First-principles data

neutral hydrolysis of the Si–H bond of SiGe in aqueous media (cluster model: SiH(GeH3)2–H), 3 additional explicit water molecules, pure water, direct pathway without an adduct / DLPNO-CCSD(T)/CBS//B3LYP-D4 plus ωB97M-V/SMD solvation (remark: this method missed its lab check; the change with temperature is unreliable) / common logarithm of the transition-state theory (TST) rate per bond per second in pure water at 80 °C -10.5 / common logarithm of the transition-state theory (TST) rate per bond per second in pure water at 160 °C -7.8
the aqueous cleavage of the Ge-Si bond of GeH(GeH3)2-SiH3 (a cluster model of SiGe) by OH⁻, 3 further explicit waters, etchant at 1 mol/L, direct path with no adduct / PBE0-D3(BJ)/SMD//B3LYP-D4 (remark: this method missed its lab check; the change with temperature is unreliable; ωB97M-V's barriers for Ge and SiGe are far above those from measured etch rates) / log10 of the pseudo-first-order Eyring rate constant per bond in s⁻¹ at 80 °C and 1 mol/L etchant -7.1
acid hydrolysis of the Si–F bond in Si(SiH3)3–F (a cluster model of halogen-etched silicon) by H3O⁺ in aqueous solution, 1 further explicit water, etchant at 1 mol/L, direct path with no adduct / PBE0-D3(BJ)/SMD//B3LYP-D4 (remark: this method missed its lab check; the change with temperature is unreliable; rough, as its top isn't a saddle; with so few waters the separated reactants lie too high, so the etchant seems too reactive) / log10 of the pseudo-first-order Eyring rate constant per bond in s⁻¹ at 80 °C and 1 mol/L etchant -4.1 / log10 of the pseudo-first-order Eyring rate constant per bond in s⁻¹ at 160 °C and 1 mol/L etchant -2.3
the aqueous cleavage of the B-O bond of B(OH)2-OSi(OH)3 (a cluster model of borosilicate glass) by H2PO4⁻, 3 further explicit waters, etchant at 1 mol/L, associative path / LC-ωPBE-D3(BJ)/SMD//B3LYP-D4 (remark: this method missed its lab check; the change with temperature is unreliable) / log10 of the pseudo-first-order Eyring rate constant per bond in s⁻¹ at 80 °C and 1 mol/L etchant 6.2 / log10 of the pseudo-first-order Eyring rate constant per bond in s⁻¹ at 160 °C and 1 mol/L etchant 5.5
cleavage by aqueous HCl of the Zr–N bond in a ZrF3-NHZr(OH)3 cluster modeling the oxidized surface of zirconium nitride, route starting with metal binding of the new group, in 1 M pre-associated etchant with 3 extra explicit solvent waters / LC-ωPBE-D3(BJ)/SMD//B3LYP-D4 (remark: this method missed its lab check; the change with temperature is unreliable; the metal has fewer neighbors than in many solids, so may react far more easily than its film; the metal may hold too few waters; ωB97M-V's barriers on metals are below measured ones; forms with a further bridge, which can be much lower, were left out) / log10(k_Eyring/s⁻¹) per bond at 80 °C with 1 mol/L pre-associated etchant 3.0
hydrolytic cleavage of the silicon–carbon bond in Si(CH2SiH3)F2-CH2SiH3 (a molecular model for SiC or SiCO) by liquid water, 3 additional explicit water molecules, pure water, direct pathway without an adduct / r²SCAN-D4/SMD//B3LYP-D4 (remark: this method missed its lab check; the change with temperature is unreliable) / common logarithm of the transition-state theory (TST) rate per bond per second in pure water at 80 °C -11.1 / common logarithm of the transition-state theory (TST) rate per bond per second in pure water at 160 °C -8.3
Si–N bond cleavage by F⁻ in the silicon nitride cluster model Si(NHSiH3)2(OH)-NHSiH3 in aqueous solution, with 3 extra explicit water molecules and 1 M etchant, via an associative route / LC-ωPBE-D3(BJ)/SMD//B3LYP-D4 (remark: this method missed its lab check; the change with temperature is unreliable; ωB97M-V's Si-N barriers are far below those from measured etch rates) / log10 of the pseudo-first-order Eyring rate constant per bond in s⁻¹ at 80 °C and 1 mol/L etchant 0.0
aqueous cleavage of the Si-O bond of Si(OH)2-O in the ring Si(OH)2O(SiH2O)2 (a cluster model of strained SiO2) by water (helped by H3PO4), with 3 extra explicit water molecules and 1 M etchant, via an associative route / ωB97M-V/C-PCM//B3LYP-D4 (remark: this method missed its lab check; the change with temperature is unreliable) / log10 of the pseudo-first-order Eyring rate constant per bond in s⁻¹ at 80 °C and 1 mol/L etchant -2.1 / log10 of the pseudo-first-order Eyring rate constant per bond in s⁻¹ at 160 °C and 1 mol/L etchant -1.6
cleavage of the Si–Ge bond by HF in water for the SiH2(GeH3)-GeH3 cluster model of SiGe, with 3 extra explicit water molecules and 1 M etchant, via an associative route / PBE0-D3(BJ)/SMD//B3LYP-D4 (remark: this method missed its lab check; the change with temperature is unreliable; ωB97M-V's barriers for Ge and SiGe are far above those from measured etch rates) / log10 of the pseudo-first-order Eyring rate constant per bond in s⁻¹ at 80 °C and 1 mol/L etchant -2.4
hydrolysis of the Si–N bond in the silicon nitride cluster model Si(NHSiH3)2F-NHSiH3 by water in aqueous solution, microsolvated by 3 additional waters, in pure water, associative channel / r²SCAN-D4/SMD//B3LYP-D4 (remark: this method missed its lab check; the change with temperature is unreliable; ωB97M-V's Si-N barriers are far below those from measured etch rates) / common logarithm of the transition-state theory (TST) rate per bond per second in pure water at 80 °C 3.7 / common logarithm of the transition-state theory (TST) rate per bond per second in pure water at 160 °C 3.6
SiF3–OSiF3 + H2O (aqueous Si–O cleavage, SiO2 cluster model), microsolvated by 3 additional waters, in pure water, associative channel / LC-ωPBE-D3(BJ)/SMD//B3LYP-D4 (remark: this method missed its lab check; the change with temperature is unreliable) / common logarithm of the transition-state theory (TST) rate per bond per second in pure water at 80 °C 7.8 / common logarithm of the transition-state theory (TST) rate per bond per second in pure water at 160 °C 7.4
Si-Si bond oxidation by H2O2 in water (silicon cluster model Si(OH)3-SiH3), without extra explicit H₂O, c(etchant) = 1 mol/L, stepwise oxidation route / r²SCAN-D4/SMD//B3LYP-D4 (remark: this method missed its lab check; the change with temperature is unreliable) / log10 of the pseudo-first-order Eyring rate constant per bond in s⁻¹ at 80 °C and 1 mol/L etchant -5.0
the aqueous cleavage of the Si-N bond of Si(NH2)F2-N(SiH3)2 (a cluster model of silicon nitride) by HF, 3 further explicit waters, etchant at 1 mol/L, associative path / ωB97M-V/C-PCM//B3LYP-D4 (remark: this method missed its lab check; the change with temperature is unreliable; ωB97M-V's Si-N barriers are far below those from measured etch rates) / log10 of the pseudo-first-order Eyring rate constant per bond in s⁻¹ at 80 °C and 1 mol/L etchant 5.1
aqueous Si–O scission in a SiF3-OSi(OH)3 cluster used to model SiO2 (H2O as the attacking species, H2PO4⁻ as the assisting anion), with 3 extra explicit water molecules and 1 M etchant, via an associative route / LC-ωPBE-D3(BJ)/SMD//B3LYP-D4 (remark: this method missed its lab check; the change with temperature is unreliable; a lower path may exist) / log10 of the pseudo-first-order Eyring rate constant per bond in s⁻¹ at 80 °C and 1 mol/L etchant 5.7 / log10 of the pseudo-first-order Eyring rate constant per bond in s⁻¹ at 160 °C and 1 mol/L etchant 6.9
the aqueous cleavage of the Si-O bond of Si(CH3)2(OH)-OH (a cluster model of a low-k organosilicate) by HF, 3 further explicit waters, etchant at 1 mol/L, associative path / LC-ωPBE-D3(BJ)/SMD//B3LYP-D4 (remark: this method missed its lab check; the change with temperature is unreliable) / log10 of the pseudo-first-order Eyring rate constant per bond in s⁻¹ at 80 °C and 1 mol/L etchant -1.9
the aqueous cleavage of the Si-O bond of Si(OH)3-OB(OH)2 (a cluster model of borosilicate glass) by HF, 3 further explicit waters, etchant at 1 mol/L, associative path / LC-ωPBE-D3(BJ)/SMD//B3LYP-D4 (remark: this method missed its lab check; the change with temperature is unreliable) / log10 of the pseudo-first-order Eyring rate constant per bond in s⁻¹ at 80 °C and 1 mol/L etchant 1.4
aqueous oxidation of the Si-H bond of Si(SiH3)(CH3)(OH)-H (a cluster model of silicon with carbon) by peracetic acid, stepwise oxidative pathway, 1 M etchant, 3 added explicit waters / LC-ωPBE-D3(BJ)/SMD//B3LYP-D4 (remark: this method missed its lab check; the change with temperature is unreliable; a lower path may exist) / log10 of the pseudo-first-order Eyring rate constant per bond in s⁻¹ at 80 °C and 1 mol/L etchant -9.3
aqueous cleavage of the Si-O bond of Si(OSi(OH)3)(OH)2-OSi(OH)3 (a cluster model of SiO2) by F⁻, with 3 extra explicit water molecules and 1 M etchant, via an associative route / r²SCAN-D4/SMD//B3LYP-D4 (remark: this method missed its lab check; the change with temperature is unreliable) / log10 of the pseudo-first-order Eyring rate constant per bond in s⁻¹ at 80 °C and 1 mol/L etchant 4.4
aqueous-phase scission of the silicon–nitrogen bond in Si(NH2)3-N(CH3)2 (a molecular model for SiCN) by the HF2⁻ ion, with 3 extra explicit water molecules and 1 M etchant, via an associative route / LC-ωPBE-D3(BJ)/SMD//B3LYP-D4 (remark: this method missed its lab check; the change with temperature is unreliable; ωB97M-V's Si-N barriers are far below those from measured etch rates) / log10 of the pseudo-first-order Eyring rate constant per bond in s⁻¹ at 80 °C and 1 mol/L etchant 7.6
the aqueous cleavage of the Si-N bond of Si(NH2)2F-N(SiH3)2 (a cluster model of silicon nitride) by water (helped by H3PO4), 3 further explicit waters, etchant at 1 mol/L, associative path / PBE0-D3(BJ)/SMD//B3LYP-D4 (remark: this method missed its lab check; the change with temperature is unreliable; ωB97M-V's Si-N barriers are far below those from measured etch rates) / log10 of the pseudo-first-order Eyring rate constant per bond in s⁻¹ at 80 °C and 1 mol/L etchant 7.6 / log10 of the pseudo-first-order Eyring rate constant per bond in s⁻¹ at 160 °C and 1 mol/L etchant 6.7
the aqueous cleavage of the Si-C bond of Si(OH)F2-CH2SiH3 (a cluster model of SiC or SiCO) by water, 3 further explicit waters, in pure water, associative path / r²SCAN-D4/SMD//B3LYP-D4 (remark: this method missed its lab check; the change with temperature is unreliable) / common logarithm of the transition-state theory (TST) rate per bond per second in pure water at 80 °C -9.8 / common logarithm of the transition-state theory (TST) rate per bond per second in pure water at 160 °C -7.2
Si–N bond cleavage by F⁻ in the silicon nitride cluster model Si(OH)3-NH2 in aqueous solution, with 4 extra explicit water molecules and 1 M etchant, via an associative route / DLPNO-CCSD(T)/CBS//B3LYP-D4 plus ωB97M-V/SMD solvation (remark: this method missed its lab check; the change with temperature is unreliable; ωB97M-V's Si-N barriers are far below those from measured etch rates) / log10 of the pseudo-first-order Eyring rate constant per bond in s⁻¹ at 80 °C and 1 mol/L etchant 4.7
Si–H bond-breaking reaction of Si(OH)2F-H with HF in water, with 3 extra explicit water molecules and 1 M etchant, via an associative route / ωB97M-V/C-PCM//B3LYP-D4 (remark: this method missed its lab check; the change with temperature is unreliable) / log10 of the pseudo-first-order Eyring rate constant per bond in s⁻¹ at 80 °C and 1 mol/L etchant 0.2
acid attack by aqueous H3O⁺ on the silicon nitride model cluster Si(OH)3-NH2 with hydrolysis of its Si–N bond, 1 further explicit water, etchant at 1 mol/L, associative path / LC-ωPBE-D3(BJ)/SMD//B3LYP-D4 (remark: this method missed its lab check; the change with temperature is unreliable; with so few waters the separated reactants lie too high, so the etchant seems too reactive; ωB97M-V's Si-N barriers are far below those from measured etch rates) / log10 of the pseudo-first-order Eyring rate constant per bond in s⁻¹ at 80 °C and 1 mol/L etchant 7.0 / log10 of the pseudo-first-order Eyring rate constant per bond in s⁻¹ at 160 °C and 1 mol/L etchant 8.3